With RPBE//r2SCAN+rVV10, we obtain for the etch step (*Ge)GeBr3 + HBr(g) → *GeH + GeBr4(g) (HBr breaking the last Ge-Ge back bond; once the site has reacted with 2 HBr) on bromine-passivated Ge(100)-2×1 surface with one bromine atom on each dimer atom (1.28 nm² supercell) (remark: r2SCAN+rVV10 missed its lab check on barriers; a barrierless path may exist; a higher saddle may lie on the way; includes the strain of a crowded layer; the saddle covers only a later part of the step) an energy barrier from the adsorbed reactants to the transition state of -0.38 eV, a TS energy relative to isolated reactants of -0.31 eV and an overall barrier height (greatest energy of any state above any preceding one, desorption steps included) of 0.07 eV. With HSE06-D3(BJ)//r2SCAN+rVV10, we obtain for the reaction B(CH3)3(g) → B(CH3)2* + CH3* (dissociative adsorption) at neighbouring atoms of two dimers in one row (bare Si and bare Si) on otherwise hydrogen-covered silicon (001)-(2×1) surface (surface cell area 2.36 nm²) (remark: r2SCAN+rVV10 missed its lab check on barriers) an activation barrier from the adsorbed state of 0.16 eV, an E_TS relative to separated reactants of -0.41 eV, a ΔE‡_rev of 1.99 eV and an energetic span δE, max(E_j − E_i) with state j after state i of 0.16 eV. With r2SCAN+rVV10, we obtain for the reaction O-AlH2(NEtMe2)* + O3 → O-AlH(NEtMe2)(OOOH)* (oxidant's insertion; following O-H* + AlH3(NEtMe2) → O-AlH2(NEtMe2)* + H2; the grafted Al is bonded to one O of the surface) on α-cristobalite SiO2(101) with 4.9 single Si-OH groups per nm² (surface cell area 1.63 nm²) (remark: not checked against measurements; no saddle was found; one determinant describes ozone poorly; the barrier from the intact adsorbed state is unknown) an E_a from the start of the path of 0.00 eV. Calculations on the reaction N-H* + Ni(acac)2 → N-Ni(acac)* + Hacac (first ligand exchange) on β-Si3N4(0001) with mixed NH2 (6.0 per nm²) and NH (6.0 per nm²) termination (surface cell area 1.50 nm²) with r2SCAN+rVV10 (remark: this method missed its lab check on barriers; a spin crossing wasn't calculated) yield an activation barrier from the adsorbed state of 1.85 eV, an E_TS relative to separated reactants of 0.57 eV and a reverse barrier from the adsorbed products of 0.42 eV. With RPBE//r2SCAN+rVV10, we obtain for the reaction SiHCl2* → SiHCl* + Cl* (decomposition of an adsorbed fragment; the group's Cl moves to a surface Si atom that is three or more bonds from its site, and its Si atom bonds to a surface Si atom that is two bonds from its site) at the two atoms of one dimer (Si-SiHCl2 and Si-H) on otherwise clean 2×1 surface of fully strained Si0.5Ge0.5(001) on Si, in-plane strain −2.0% (surface cell area 2.36 nm²) (remark: r2SCAN+rVV10 missed its lab check on barriers; a state with two lone dangling bonds may have a lower, spin-polarized form; one random arrangement of the alloy) an E_a of 0.77 eV and a ΔE‡_rev of 1.11 eV. Calculations on the reaction AsH3(g) + CH3* → AsH2* + CH4(g) (exchange with a surface group; the molecule's H atom bonds to the surface group's C atom, and the rest of the molecule stays on the surface) at a surface In atom at the trench's edge on otherwise clean InAs(001)-β2(2×4) surface (H adsorbed on a neighbouring As atom, 2.96 nm² slab cell) with RPBE//r2SCAN+rVV10 (remark: not checked against measurements) yield an activation barrier from the adsorbed state of 1.11 eV, an E_TS relative to separated reactants of 1.14 eV, a reverse barrier from the adsorbed products of 1.62 eV and an overall kinetic barrier for reaction and desorption (largest cumulative climb between any state and a later one) of 1.14 eV.